Computed values

formula & symmetry & case & experiment & method & remark & formation enthalpy [eV atom⁻¹] \\
\hline
NbNF & Pmn2$_{1}$ & - & - & DFT-PBEsol & - & -1.71 \\
Ca3ZnSe4 & Pm-3m & - & - & DFT-PBEsol & - & -1.55 \\
FeB-type ZrSi & - & - & formation enthalpy = -35 kcal/mol (B27 orthorhombic) & LAK & doubtful: it includes the strain energy of another functional's geometry & -0.91 \\
CuZn$_{6}$O$_{7}$ & Imm2 & - & - & DFT (LDA) & doubtful & -1.65 \\
CaIn2Si2 & P4mm & - & - & PBE+D3(BJ) & - & 0.11 \\
MgCdTe$_{2}$ & I-42d & - & - & PBEsol+D3 & - & -0.54 \\
Mn$_{4}$Hf$_{2}$Si$_{5}$ & Ibam & - & - & DFT-PBE & - & -0.57 \\
CsNaPdI$_{2}$Br$_{4}$ & I-4m2 & - & - & r2SCAN+D3(BJ)-ATM & - & -1.15 \\
Ru2CoIrSi8 & R3m & - & - & DFT-PBEsol & - & -0.44 \\
In$_{2}$GaN$_{2}$Sb & P3m1 & - & - & DFT-PBE & doubtful: it includes the strain energy of another functional's geometry & 0.04 \\
FePtNi$_{2}$ & Pmma & - & - & DFT-PBEsol & - & -0.13 \\
GeSi$_{3}$O$_{8}$ & Cmmm & - & - & DFT-PBEsol & - & -2.55 \\
trirutile Cr$_{2}$TeO$_{6}$ & - & - & - & PW91 & not the ground state; doubtful: it includes the strain energy of another functional's geometry & -1.59 \\
NbW2S3Se3 & - & sheet & - & rVV10 & doubtful: it includes the strain energy of another functional's geometry & -0.63 \\
Hf$_{4}$TiC$_{5}$ & Immm & - & - & PET-OMat-S (machine-learned potential) & - & -0.95 \\
AuAlS$_{2}$ & R3m & - & - & PET-OMat-S (machine-learned potential) & - & -0.46 \\
C15 SrAl$_{2}$ & - & - & - & DFT-r2SCAN & - & -0.29 \\
ScGe$_{2}$SbTe$_{5}$ & P3m1 & - & - & DFT (LDA) & doubtful: it includes the strain energy of another functional's geometry & -0.39 \\
PbGeO$_{2}$ & Pnma & - & - & rev-vdW-DF2 & - & -1.30 \\
KYHf2O6 & Amm2 & - & - & DFT-PBE & - & -3.24 \\
SiC & Cm & - & SiC (β, cubic, F-43m): formation enthalpy = -65.3 kJ/mol, or -0.338 eV/atom (298 K) & DFT-PBE & - & 0.46 \\
InSbTe$_{3}$ & P-1 & - & - & PBEsol+D3(BJ) & doubtful: it includes the strain energy of another functional's geometry & -0.16 \\
W$_{2}$Re$_{2}$S$_{5}$Se$_{3}$ & P3m1 & - & - & vdW-DF-cx & doubtful: it includes the strain energy of another functional's geometry & -0.53 \\
Ga$_{4}$AlP$_{2}$Sb$_{3}$ & R3m & - & - & DFT-PBEsol & - & -0.15 \\
Heusler ScAg$_{2}$In & - & - & - & DFT (LDA) & doubtful: it includes the strain energy of another functional's geometry & -0.34 \\
La$_{3}$Sc$_{3}$Tl$_{2}$C$_{2}$ & P-4m2 & - & - & DFT-PBEsol & - & -0.39 \\
Hf$_{2}$NbMoC$_{4}$ & R3m & - & - & DFT-PBE & - & -0.65 \\
SnGeSi2O8 & Imm2 & - & - & WC & doubtful: it includes the strain energy of another functional's geometry & -2.14 \\
CrGa$_{4}$ & Im-3m & - & - & rVV10 & doubtful: it includes the strain energy of another functional's geometry & -0.13 \\
NbRe5 & Cmmm & - & - & PET-OMAD-S (machine-learned potential) & - & 0.14 \\
γ-GeTe & Pnma & - & GeTe (R3m): formation enthalpy = -0.169 eV/atom (298 K) & r2SCAN+rVV10 & - & -0.02 \\
BaSrZrSnO$_{6}$ & P4$_{2}$/m & - & - & DFT-PBE & doubtful: it includes the strain energy of another functional's geometry & -2.76 \\